Relaxed structures from a DFT study of the etch step (*Si)2(*SiCl)SnCl + Cl(g) → (*Si)2SnCl2 + *SiCl• (Cl• breaking the Sn-Si dimer bond, from the Sn side; Sn in place of the reacting Si atom) on Si(100)-(2×1), with one Cl on each dimer atom

They can include metastable forms and reference structures, such as a clean host or a free molecule. Learned potentials proposed many of the starting structures, and made any amorphous part.

A slab (Cl8H16Si55Sn), relaxed in r2SCAN+rVV10 with the first 32 atoms held:
80
Lattice="10.8715 0 0 0 10.8715 0 0 0 27.5" pbc="T T F"
H 0.805 0.805 6.004
H 6.24 0.804 6
H 1.913 1.913 6.004
H 7.35 1.914 6
H 3.523 3.523 6.004
H 8.958 3.522 6
H 4.63 4.63 6.004
H 10.068 4.632 6
H 0.804 6.24 6
H 6.241 6.241 6.004
H 1.914 7.35 6
H 7.348 7.348 6.004
H 3.522 8.958 6
H 8.959 8.959 6.004
H 4.632 10.068 6
H 10.066 10.066 6.004
Si 0 0 6.927
Si 5.436 0 6.927
Si 2.718 2.718 6.927
Si 8.154 2.718 6.927
Si 0 5.436 6.927
Si 5.436 5.436 6.927
Si 2.718 8.154 6.927
Si 8.154 8.154 6.927
Si 4.077 1.359 8.286
Si 9.513 1.359 8.286
Si 1.359 4.077 8.286
Si 6.795 4.077 8.286
Si 4.077 6.795 8.286
Si 9.513 6.795 8.286
Si 1.359 9.513 8.286
Si 6.795 9.513 8.286
Si 8.13 0.023 9.642
Si 5.451 2.702 9.649
Si 10.857 2.736 9.642
Si 8.17 5.415 9.639
Si 2.698 5.456 9.644
Si 0.024 8.129 9.643
Si 5.418 8.168 9.642
Si 2.739 10.855 9.639
Si 1.368 1.363 10.934
Si 4.071 4.083 10.94
Si 6.79 6.785 10.933
Si 9.514 9.512 10.917
Si 6.791 1.362 11.076
Si 9.507 4.071 11.058
Si 1.363 6.791 11.079
Si 4.082 9.518 11.058
Si 10.869 0 12.241
Si 8.153 8.156 12.241
Si 2.717 2.726 12.274
Si 5.427 5.436 12.274
Si 8.159 2.718 12.467
Si 10.85 5.431 12.454
Si 2.722 8.175 12.454
Si 5.435 10.866 12.467
Si 9.558 1.272 13.723
Si 4.019 1.408 13.735
Si 1.325 3.964 13.717
Si 6.745 4.134 13.735
Si 4.19 6.829 13.716
Si 9.445 6.855 13.713
Si 6.882 9.468 13.723
Si 1.298 9.58 13.713
Si 2.209 0.498 14.942
Si 0.462 2.174 14.94
Si 7.655 5.945 14.942
Si 5.979 7.691 14.939
Si 10.387 8.638 14.921
Si 8.679 10.346 14.941
Si 5.074 3.079 15.008
Sn 3.218 4.936 15.156
Cl 0.032 8.12 16.842
Cl 2.696 0.009 16.88
Cl 5.714 2.44 16.852
Cl 10.86 2.702 16.87
Cl 8.144 5.458 16.88
Cl 5.45 8.164 16.869
Cl 8.243 10.781 16.903
Cl 2.681 5.472 17.367

A slab (Cl9H16Si55Sn, net moment 1 μB), relaxed in r2SCAN+rVV10 with the first 32 atoms held:
81
Lattice="10.8715 0 0 0 10.8715 0 0 0 27.5" pbc="T T F"
H 0.805 0.805 6.004
H 6.24 0.804 6
H 1.913 1.913 6.004
H 7.35 1.914 6
H 3.523 3.523 6.004
H 8.958 3.522 6
H 4.63 4.63 6.004
H 10.068 4.632 6
H 0.804 6.24 6
H 6.241 6.241 6.004
H 1.914 7.35 6
H 7.348 7.348 6.004
H 3.522 8.958 6
H 8.959 8.959 6.004
H 4.632 10.068 6
H 10.066 10.066 6.004
Si 0 0 6.927
Si 5.436 0 6.927
Si 2.718 2.718 6.927
Si 8.154 2.718 6.927
Si 0 5.436 6.927
Si 5.436 5.436 6.927
Si 2.718 8.154 6.927
Si 8.154 8.154 6.927
Si 4.077 1.359 8.286
Si 9.513 1.359 8.286
Si 1.359 4.077 8.286
Si 6.795 4.077 8.286
Si 4.077 6.795 8.286
Si 9.513 6.795 8.286
Si 1.359 9.513 8.286
Si 6.795 9.513 8.286
Si 8.13 0.023 9.642
Si 5.452 2.702 9.649
Si 10.856 2.736 9.643
Si 8.171 5.415 9.639
Si 2.697 5.456 9.643
Si 0.024 8.13 9.644
Si 5.417 8.169 9.642
Si 2.738 10.856 9.639
Si 1.367 1.362 10.934
Si 4.07 4.082 10.938
Si 6.794 6.787 10.931
Si 9.513 9.513 10.918
Si 6.792 1.362 11.076
Si 9.508 4.072 11.061
Si 1.363 6.789 11.08
Si 4.081 9.518 11.059
Si 10.867 0.001 12.243
Si 8.154 8.155 12.243
Si 2.717 2.727 12.272
Si 5.426 5.44 12.265
Si 8.16 2.717 12.469
Si 10.853 5.43 12.459
Si 2.722 8.174 12.454
Si 5.436 10.867 12.467
Si 9.561 1.275 13.73
Si 4.013 1.404 13.733
Si 1.328 3.957 13.72
Si 6.747 4.145 13.727
Si 4.195 6.828 13.712
Si 9.446 6.855 13.717
Si 6.882 9.468 13.724
Si 1.295 9.577 13.711
Si 2.209 0.486 14.946
Si 7.656 5.948 14.946
Si 5.979 7.692 14.943
Si 10.383 8.641 14.925
Si 8.678 10.349 14.94
Si 0.469 2.169 14.952
Si 5.063 3.089 14.99
Sn 3.202 4.958 15.168
Cl 5.824 2.416 16.795
Cl 0.013 2.702 16.881
Cl 8.14 5.446 16.879
Cl 0.001 8.147 16.855
Cl 5.456 8.165 16.872
Cl 2.716 10.841 16.862
Cl 8.248 10.777 16.905
Cl 2.605 5.637 17.311
Cl 4.086 2.627 18.93

A slab (Cl9H16Si55Sn, net moment 1 μB), relaxed in r2SCAN+rVV10 with the first 32 atoms held:
81
Lattice="10.8715 0 0 0 10.8715 0 0 0 27.5" pbc="T T F"
H 0.805 0.805 6.004
H 6.24 0.804 6
H 1.913 1.913 6.004
H 7.35 1.914 6
H 3.523 3.523 6.004
H 8.958 3.522 6
H 4.63 4.63 6.004
H 10.068 4.632 6
H 0.804 6.24 6
H 6.241 6.241 6.004
H 1.914 7.35 6
H 7.348 7.348 6.004
H 3.522 8.958 6
H 8.959 8.959 6.004
H 4.632 10.068 6
H 10.066 10.066 6.004
Si 0 0 6.927
Si 5.436 0 6.927
Si 2.718 2.718 6.927
Si 8.154 2.718 6.927
Si 0 5.436 6.927
Si 5.436 5.436 6.927
Si 2.718 8.154 6.927
Si 8.154 8.154 6.927
Si 4.077 1.359 8.286
Si 9.513 1.359 8.286
Si 1.359 4.077 8.286
Si 6.795 4.077 8.286
Si 4.077 6.795 8.286
Si 9.513 6.795 8.286
Si 1.359 9.513 8.286
Si 6.795 9.513 8.286
Si 8.131 0.023 9.642
Si 5.452 2.701 9.649
Si 10.857 2.736 9.642
Si 8.17 5.415 9.64
Si 2.698 5.455 9.644
Si 0.024 8.129 9.643
Si 5.418 8.168 9.641
Si 2.739 10.856 9.64
Si 1.368 1.365 10.934
Si 4.073 4.083 10.94
Si 6.791 6.786 10.934
Si 9.514 9.512 10.916
Si 6.792 1.362 11.077
Si 9.507 4.07 11.059
Si 1.363 6.79 11.078
Si 4.084 9.518 11.057
Si 10.869 0.001 12.239
Si 8.153 8.156 12.241
Si 2.721 2.727 12.275
Si 5.428 5.434 12.276
Si 8.159 2.717 12.47
Si 10.849 5.434 12.455
Si 2.721 8.176 12.451
Si 5.438 10.863 12.467
Si 9.557 1.269 13.724
Si 4.02 1.402 13.734
Si 1.317 3.956 13.716
Si 6.748 4.135 13.74
Si 4.193 6.836 13.714
Si 9.443 6.857 13.712
Si 6.883 9.465 13.726
Si 1.296 9.579 13.709
Si 2.211 0.49 14.941
Si 0.464 2.164 14.944
Si 5.983 7.688 14.947
Si 10.391 8.636 14.922
Si 8.682 10.343 14.945
Si 5.079 3.068 15.009
Si 7.662 5.942 14.952
Sn 3.221 4.929 15.141
Cl 0.044 8.103 16.83
Cl 2.7 0 16.875
Cl 5.71 2.441 16.856
Cl 0.021 2.709 16.868
Cl 8.171 5.456 16.879
Cl 5.451 8.162 16.874
Cl 8.248 10.783 16.904
Cl 2.813 5.525 17.401
Cl 0.636 5.406 19.003

A slab (Cl9H16Si55Sn), relaxed in r2SCAN+rVV10 with the first 32 atoms held:
81
Lattice="10.8715 0 0 0 10.8715 0 0 0 27.5" pbc="T T F"
H 0.805 0.805 6.004
H 6.24 0.804 6
H 1.913 1.913 6.004
H 7.35 1.914 6
H 3.523 3.523 6.004
H 8.958 3.522 6
H 4.63 4.63 6.004
H 10.068 4.632 6
H 0.804 6.24 6
H 6.241 6.241 6.004
H 1.914 7.35 6
H 7.348 7.348 6.004
H 3.522 8.958 6
H 8.959 8.959 6.004
H 4.632 10.068 6
H 10.066 10.066 6.004
Si 0 0 6.927
Si 5.436 0 6.927
Si 2.718 2.718 6.927
Si 8.154 2.718 6.927
Si 0 5.436 6.927
Si 5.436 5.436 6.927
Si 2.718 8.154 6.927
Si 8.154 8.154 6.927
Si 4.077 1.359 8.286
Si 9.513 1.359 8.286
Si 1.359 4.077 8.286
Si 6.795 4.077 8.286
Si 4.077 6.795 8.286
Si 9.513 6.795 8.286
Si 1.359 9.513 8.286
Si 6.795 9.513 8.286
Si 2.733 0.001 9.643
Si 8.135 0.019 9.643
Si 10.862 2.73 9.631
Si 8.153 5.421 9.643
Si 2.694 5.459 9.642
Si 0.027 8.127 9.649
Si 5.423 8.163 9.631
Si 5.454 2.699 9.653
Si 4.068 4.085 10.935
Si 9.515 9.51 10.927
Si 1.372 1.391 10.955
Si 9.502 4.056 11.025
Si 6.763 6.782 10.955
Si 4.098 9.523 11.025
Si 6.799 1.355 11.079
Si 1.367 6.787 11.089
Si 0.001 0.012 12.248
Si 8.142 8.153 12.248
Si 2.72 2.773 12.305
Si 5.381 5.433 12.304
Si 10.843 5.385 12.425
Si 2.769 8.183 12.425
Si 8.184 2.703 12.458
Si 5.451 10.842 12.458
Si 4.002 1.379 13.687
Si 6.775 4.152 13.687
Si 9.447 6.818 13.675
Si 1.336 9.578 13.675
Si 9.568 1.262 13.763
Si 1.318 3.984 13.767
Si 4.17 6.835 13.767
Si 6.892 9.457 13.763
Si 10.43 8.595 14.834
Si 2.216 0.488 14.944
Si 5.378 2.775 14.948
Si 7.666 5.938 14.944
Si 0.481 2.172 14.966
Si 5.982 7.673 14.966
Si 8.742 10.284 14.964
Sn 2.236 5.918 15.348
Cl 6.527 1.627 16.192
Cl 4.257 3.896 16.286
Cl 0.08 8.073 16.765
Cl 0.012 2.687 16.904
Cl 8.17 5.393 16.863
Cl 5.467 8.142 16.904
Cl 2.761 10.856 16.863
Cl 8.589 10.436 17.02
Cl 2.338 5.816 17.727

A slab (Cl9H16Si55Sn, net moment 1 μB), relaxed in r2SCAN+rVV10 with the first 32 atoms held:
81
Lattice="10.8715 0 0 0 10.8715 0 0 0 27.5" pbc="T T F"
H 0.805 0.805 6.004
H 6.24 0.804 6
H 1.913 1.913 6.004
H 7.35 1.914 6
H 3.523 3.523 6.004
H 8.958 3.522 6
H 4.63 4.63 6.004
H 10.068 4.632 6
H 0.804 6.24 6
H 6.241 6.241 6.004
H 1.914 7.35 6
H 7.348 7.348 6.004
H 3.522 8.958 6
H 8.959 8.959 6.004
H 4.632 10.068 6
H 10.066 10.066 6.004
Si 0 0 6.927
Si 5.436 0 6.927
Si 2.718 2.718 6.927
Si 8.154 2.718 6.927
Si 0 5.436 6.927
Si 5.436 5.436 6.927
Si 2.718 8.154 6.927
Si 8.154 8.154 6.927
Si 4.077 1.359 8.286
Si 9.513 1.359 8.286
Si 1.359 4.077 8.286
Si 6.795 4.077 8.286
Si 4.077 6.795 8.286
Si 9.513 6.795 8.286
Si 1.359 9.513 8.286
Si 6.795 9.513 8.286
Si 2.732 0.003 9.645
Si 8.136 0.017 9.643
Si 10.862 2.73 9.632
Si 8.151 5.421 9.645
Si 2.695 5.458 9.642
Si 0.026 8.127 9.649
Si 5.424 8.163 9.632
Si 5.457 2.697 9.652
Si 4.071 4.083 10.93
Si 9.516 9.51 10.929
Si 1.37 1.39 10.96
Si 9.499 4.054 11.023
Si 6.763 6.784 10.96
Si 4.099 9.526 11.023
Si 6.801 1.353 11.079
Si 1.367 6.787 11.087
Si 0.002 0.008 12.254
Si 2.73 2.77 12.304
Si 5.384 5.423 12.304
Si 8.146 8.152 12.254
Si 10.841 5.383 12.419
Si 2.77 8.185 12.419
Si 8.186 2.7 12.458
Si 5.454 10.839 12.458
Si 4.007 1.375 13.689
Si 6.779 4.147 13.689
Si 9.452 6.815 13.68
Si 1.339 9.573 13.68
Si 9.569 1.258 13.768
Si 1.324 3.987 13.758
Si 4.167 6.83 13.758
Si 6.895 9.456 13.768
Si 10.437 8.588 14.847
Si 2.221 0.485 14.945
Si 7.669 5.933 14.945
Si 0.484 2.172 14.968
Si 5.389 2.765 14.952
Si 5.982 7.67 14.968
Si 8.747 10.279 14.969
Sn 2.22 5.934 15.282
Cl 6.553 1.6 16.165
Cl 4.284 3.869 16.302
Cl 0.058 8.096 16.789
Cl 0.025 2.69 16.906
Cl 8.166 5.388 16.867
Cl 5.463 8.129 16.906
Cl 2.765 10.859 16.867
Cl 8.593 10.432 17.025
Cl 2.332 5.821 17.65

A slab (Cl9H16Si55Sn, net moment 1 μB), relaxed in r2SCAN+rVV10 with the first 32 atoms held:
81
Lattice="10.8715 0 0 0 10.8715 0 0 0 27.5" pbc="T T F"
H 0.805 0.805 6.004
H 6.24 0.804 6
H 1.913 1.913 6.004
H 7.35 1.914 6
H 3.523 3.523 6.004
H 8.958 3.522 6
H 4.63 4.63 6.004
H 10.068 4.632 6
H 0.804 6.24 6
H 6.241 6.241 6.004
H 1.914 7.35 6
H 7.348 7.348 6.004
H 3.522 8.958 6
H 8.959 8.959 6.004
H 4.632 10.068 6
H 10.066 10.066 6.004
Si 0 0 6.927
Si 5.436 0 6.927
Si 2.718 2.718 6.927
Si 8.154 2.718 6.927
Si 0 5.436 6.927
Si 5.436 5.436 6.927
Si 2.718 8.154 6.927
Si 8.154 8.154 6.927
Si 4.077 1.359 8.286
Si 9.513 1.359 8.286
Si 1.359 4.077 8.286
Si 6.795 4.077 8.286
Si 4.077 6.795 8.286
Si 9.513 6.795 8.286
Si 1.359 9.513 8.286
Si 6.795 9.513 8.286
Si 2.732 0.002 9.644
Si 8.136 0.017 9.644
Si 10.862 2.73 9.632
Si 8.152 5.421 9.644
Si 2.695 5.459 9.642
Si 0.026 8.127 9.65
Si 5.424 8.163 9.632
Si 5.457 2.697 9.652
Si 4.071 4.083 10.93
Si 9.516 9.51 10.93
Si 1.37 1.389 10.96
Si 9.5 4.055 11.024
Si 6.764 6.784 10.96
Si 4.098 9.525 11.024
Si 6.8 1.353 11.079
Si 1.367 6.787 11.088
Si 0.002 0.008 12.255
Si 2.728 2.77 12.304
Si 5.383 5.425 12.304
Si 8.146 8.152 12.255
Si 10.841 5.384 12.422
Si 2.769 8.184 12.422
Si 8.185 2.701 12.458
Si 5.453 10.84 12.458
Si 4.006 1.376 13.688
Si 6.777 4.148 13.688
Si 9.453 6.816 13.683
Si 1.337 9.573 13.683
Si 9.569 1.26 13.767
Si 1.329 3.991 13.76
Si 4.163 6.824 13.759
Si 6.894 9.457 13.767
Si 2.219 0.486 14.945
Si 7.667 5.934 14.945
Si 10.435 8.591 14.853
Si 0.484 2.176 14.965
Si 5.385 2.768 14.951
Si 5.978 7.67 14.965
Si 8.744 10.281 14.969
Sn 2.217 5.937 15.29
Cl 6.551 1.603 16.162
Cl 4.282 3.872 16.303
Cl 0.048 8.106 16.799
Cl 0.023 2.693 16.903
Cl 8.163 5.389 16.866
Cl 5.461 8.131 16.903
Cl 2.765 10.863 16.866
Cl 8.587 10.438 17.025
Cl 2.333 5.822 17.658

A slab (Cl9H16Si55Sn), relaxed in r2SCAN+rVV10 with the first 32 atoms held:
81
Lattice="10.8715 0 0 0 10.8715 0 0 0 27.5" pbc="T T F"
H 0.805 0.805 6.004
H 6.24 0.804 6
H 1.913 1.913 6.004
H 7.35 1.914 6
H 3.523 3.523 6.004
H 8.958 3.522 6
H 4.63 4.63 6.004
H 10.068 4.632 6
H 0.804 6.24 6
H 6.241 6.241 6.004
H 1.914 7.35 6
H 7.348 7.348 6.004
H 3.522 8.958 6
H 8.959 8.959 6.004
H 4.632 10.068 6
H 10.066 10.066 6.004
Si 0 0 6.927
Si 5.436 0 6.927
Si 2.718 2.718 6.927
Si 8.154 2.718 6.927
Si 0 5.436 6.927
Si 5.436 5.436 6.927
Si 2.718 8.154 6.927
Si 8.154 8.154 6.927
Si 4.077 1.359 8.286
Si 9.513 1.359 8.286
Si 1.359 4.077 8.286
Si 6.795 4.077 8.286
Si 4.077 6.795 8.286
Si 9.513 6.795 8.286
Si 1.359 9.513 8.286
Si 6.795 9.513 8.286
Si 8.134 0.022 9.648
Si 5.453 2.707 9.646
Si 10.85 2.743 9.647
Si 8.167 5.421 9.641
Si 2.694 5.457 9.649
Si 0.028 8.127 9.642
Si 5.421 8.161 9.647
Si 2.741 10.848 9.63
Si 1.361 1.35 10.912
Si 4.078 4.089 10.939
Si 6.794 6.783 10.95
Si 9.519 9.504 10.918
Si 6.795 1.374 11.073
Si 9.509 4.091 11.071
Si 1.354 6.787 11.088
Si 4.067 9.504 11.053
Si 2.728 2.705 12.244
Si 0.004 10.869 12.238
Si 5.416 5.446 12.297
Si 8.184 8.135 12.254
Si 5.43 10.858 12.433
Si 8.143 2.752 12.477
Si 10.856 5.442 12.504
Si 2.704 8.171 12.473
Si 9.574 1.31 13.685
Si 4.005 1.375 13.703
Si 1.351 3.926 13.682
Si 4.164 6.823 13.74
Si 6.879 9.471 13.666
Si 1.27 9.567 13.736
Si 6.711 4.149 13.779
Si 9.447 6.857 13.795
Si 2.214 0.473 14.94
Si 8.641 10.403 14.904
Si 0.496 2.159 14.959
Si 5.028 3.018 15.004
Si 7.626 5.957 15.005
Si 5.973 7.734 14.951
Si 10.335 8.705 14.981
Sn 3.26 5.019 15.379
Cl 1.054 5.743 16.148
Cl 8.168 0.02 16.837
Cl 5.708 2.294 16.791
Cl 5.494 8.453 16.808
Cl 2.728 0.016 16.874
Cl 10.84 2.554 16.898
Cl 8.125 5.481 16.937
Cl 10.698 8.552 16.995
Cl 4.165 5.394 17.542
